Compound	Space group	Theory	net magnetic moment μ [μB per atom]
Co3Mn5	#229	DFT (r2SCAN)	1.7
Ni2Sr3O6	#139	DFT (r2SCAN)	0.0
PtZrGe	#216	hybrid DFT (HSE06)	0.0
Pt4Ca3Ge4	#71	DFT (r2SCAN)	0.0